First-principles data

- orthorhombic AgBi2IrO8 [No. 65]: r2SCAN formation energy -0.8 eV per atom